DFT results

We ran vdW-DF-cx on Zn3MgSe2Te2 in P3m1 ((0001)-plane biaxial strain: -3.6%) (remark: without LO-TO splitting) and found that its top optical phonon is 322 cm⁻¹. When ZrNiO3 in R-3 is calculated with DFT (PBEsol) (remark: without LO-TO splitting), the top optical phonon is 638 cm⁻¹. When FeAlSr6O2 in Fm-3m (uniaxial [111] strain of -1%) is calculated with DFT (PBEsol) (remark: without LO-TO splitting), the top optical phonon is 305 cm⁻¹. When Co7Ge in Fm-3m is calculated with MACE-MPA-0 (machine-learned potential) (remark: without LO-TO splitting), the top optical phonon is 262 cm⁻¹. We ran optB88-vdW on TaTe2H in R3m (remark: without LO-TO splitting) and found that its top optical phonon is 854 cm⁻¹. We ran PET-OMAD-S (machine-learned potential) on Ta2ZrNbSi2 in I4mm (remark: without LO-TO splitting) and found that its top optical phonon is 380 cm⁻¹. We ran HSE12s on ZnIr2Zr in P4/mmm (remark: without LO-TO splitting) and found that its top optical phonon is 224 cm⁻¹. We ran PET-OMat-S (machine-learned potential) on LiAuNb in Cmme (at a pressure of 9 GPa) (remark: without LO-TO splitting) and found that its top optical phonon is 480 cm⁻¹. When InFe2Ta in Fm-3m is calculated with r2SCAN meta-GGA (remark: without LO-TO splitting), the top optical phonon is 276 cm⁻¹. We ran DFT (PBEsol) on Pt3Pd3GeSi2 in P-6 (remark: without LO-TO splitting) and found that its top optical phonon is 367 cm⁻¹. When RhTi2 in I4/mmm ((100)-plane biaxial strain: -0.5%) is calculated with r2SCAN meta-GGA (remark: without LO-TO splitting), the top optical phonon is 355 cm⁻¹. When Al2Ga5SbAs6 in R3m (uniaxial [11-20] strain of +2%) is calculated with MACE-MPA-0 (machine-learned potential) (remark: without LO-TO splitting), the top optical phonon is 330 cm⁻¹. When TiNb4N5 in Amm2 is calculated with DFT (PBEsol) (remark: without LO-TO splitting), the top optical phonon is 567 cm⁻¹. We ran DFT (PBEsol) on CaSr7As4 in R3m (remark: without LO-TO splitting) and found that its top optical phonon is 181 cm⁻¹. We ran DFT (PBEsol) on Sr3NF3 in P2_1/m (using the Ba3NF3 cell parameters) (remark: without LO-TO splitting) and found that its top optical phonon is 392 cm⁻¹. When TiCr3 in Immm is calculated with MACE-MPA-0 (machine-learned potential) (remark: without LO-TO splitting), the top optical phonon is 246 cm⁻¹. We ran HSE06+D3 on LaFBr2 in P63/mmc (+0.75% uniaxial strain along [11-20]) (remark: without LO-TO splitting) and found that its top optical phonon is 302 cm⁻¹. We ran BLYP on NiF3 in R-3c (on the lattice of PdF3) (remark: without LO-TO splitting) and found that its top optical phonon is 399 cm⁻¹. We ran r2SCAN meta-GGA on FeLiBr4 in I-4 (using the LiFeCl4 cell parameters) (remark: without LO-TO splitting) and found that its top optical phonon is 354 cm⁻¹. When Sn3CdCaO8 in Cm (using the SrCaSn3O8 cell parameters) is calculated with r2SCAN meta-GGA (remark: without LO-TO splitting), the top optical phonon is 602 cm⁻¹. We ran DFT (PBEsol) on TiLi2K2Te4 in C222 (remark: without LO-TO splitting) and found that its top optical phonon is 387 cm⁻¹. When PtAgRuTi in Pmmm is calculated with DFT (PBEsol) (remark: without LO-TO splitting), the top optical phonon is 231 cm⁻¹. When Sc6Ga2O in Fm-3m is calculated with PET-OMAD-S (machine-learned potential) (remark: without LO-TO splitting), the top optical phonon is 460 cm⁻¹. When YLa2Mg in P4mm ((001)-plane biaxial strain: -1.6%) is calculated with DFT (PBEsol) (remark: without LO-TO splitting), the top optical phonon is 206 cm⁻¹.